DFT results

[DFT-r2SCAN] Cu6AuAl (P-6m2): R at λ = 450 nm = 62 %, R at λ = 550 nm = 72 %, R at λ = 633 nm = 79 %, R at λ = 650 nm = 81 %
[r²SCAN+rVV10] K2CuCl3F (Amm2): net magnetic moment μ = 0.00 Bohr magnetons per atom
[DFT-HSE06] Fr2Fe2Cl7 (Cm, #8): calculated E_gap = 2.15 eV
[DFT-r2SCAN] Zr3Bi (I-4): average volume of zirconium atoms by Bader partitioning = 21.2 Å^3, average volume of bismuth atoms by Bader partitioning = 32.9 Å^3
[r²SCAN shifted to the HSE06 gap] SrCuPaS4 (P2_1/m, #11): nb(589 nm) = 2.86, refractive index n for 589 nm light polarised nearly normal to the b–c plane = 3.27, 589 nm refractive index for polarization 9° off the c-axis = 3.33
[DFT-r2SCAN] SrCu3Se3 (R-3, #148) (remark: metallic, and in good metals electrons carry most of the heat): bulk-to-shear modulus ratio = 2.59, speed of longitudinal sound waves = 3.80 km/s, transverse elastic wave velocity vt = 1.92 km/s, vm = 2.15 km/s, ΘD = 230 K, minimum lattice thermal conductivity = 0.55 W/(m·K)
[r²SCAN+rVV10] CsAuSe2 (Cmcm): conduction-band effective mass along c = 0.29 m₀, electron effective mass along the b axis = 1.4 m₀, conduction-band effective mass along a = 2.4 m₀
[DFT-r2SCAN] Mg6Ir3Zn (C2/m): atomic volume = 17.5 Å³ per atom
[r²SCAN+rVV10] KAgTcBr6 (P-31c, #163): average volume of potassium atoms by Bader partitioning = 21.8 Å^3, average volume of silver atoms by Bader partitioning = 20.4 Å^3, average volume of technetium atoms by Bader partitioning = 13.9 Å^3, average volume of bromine atoms by Bader partitioning = 37.5 Å^3
[DFT-HSE06] SrIn2(P2O7)2 (C2/c, #15): calculated minimum direct energy gap = 6.05 eV, calculated band gap in the presence of spin-orbit coupling = 5.85 eV
[DFT-r2SCAN] Ni4Rh5 (I4/mmm, #139): magnetic moment at the Ni site = 0.96 μ_B
[DFT-r2SCAN] Ti4NbPt5 (P4/mmm) (remark: metallic, and in good metals electrons carry most of the heat): bulk-to-shear modulus ratio = 2.13, speed of longitudinal sound waves = 5.13 km/s, transverse elastic wave velocity vt = 2.76 km/s, vm = 3.08 km/s, ΘD = 367 K, minimum lattice thermal conductivity = 0.95 W/(m·K)